Computed values

| Formula | Symmetry | Case | Theory | N(E) within ~0.4 eV of E_F [states/eV per atom] |
|---|---|---|---|---|
| monoclinic Pt₂SSe₂Te | Pm | substitutional Sb impurity at the Te site (SbTe), sublattice concentration 1/4 | PBE+D3(BJ) | 0.281 |
| trigonal Ga₆N₅P | P3m1 | substitutional O impurity at the N site (ON) (site 3 of 5), with 20% oxygen | LDA | 0.134 |
| tetragonal ZrSiO | P4/nmm | neutral Zr monovacancy (VZr), simulation box of 24 atoms | PBEsol | 0.171 |
| TiMoN2 | C2/m | V substituting for Mo (site 3 of 3), 1 in 8 | r2SCAN | 0.390 |